compound	symmetry	system	method	remark	result
MnFe2Al	F-43m	-	HSE	-	DOS near E<sub>F</sub> (about ±0.4 eV) 0.409 states/eV per atom; spin polarization near the Fermi level 14.92 %; maximum site-projected spin moment 3.725 Bohr magnetons
Zr<sub>4</sub>N<sub>5</sub>	C2/m	-	GGA-PBEsol	without LO-TO splitting	ω<sub>max</sub>(Γ) 711 cm⁻¹
BaPd<sub>2</sub>Zn<sub>2</sub>	Fmmm	-	HISS	-	calculated electronic band gap 0.00 eV
TaW<sub>2</sub>MoP<sub>4</sub>	P-6m2	(11-20) slab, film thickness 4.8 Å	HISS	doubtful: it includes the strain energy of another functional's geometry	surface formation energy 2.48 J/m²
Mo<sub>10</sub>Si<sub>5</sub>P	C2	neutral Mo vacancy defect (15-fold site), pure-element reservoirs, 32-atom supercell	r²SCAN	-	E<sub>f</sub> 1.52 eV
BaCaCdPAs	Cmc2<sub>1</sub>	(100) slab, film thickness 8.7 Å	HSE12s	-	IP 3.94 eV
V<sub>2</sub>Pt<sub>9</sub>Au	P4/mmm	-	r²SCAN+rVV10	-	DOS near E<sub>F</sub> (about ±0.4 eV) 0.887 states/eV per atom; spin polarization near the Fermi level 29.48 %; maximum site-projected spin moment 1.357 Bohr magnetons
Zr<sub>2</sub>AuAg	I4/mmm	(100) slab, film thickness 6.3 Å	mTASK	-	work function 3.13 eV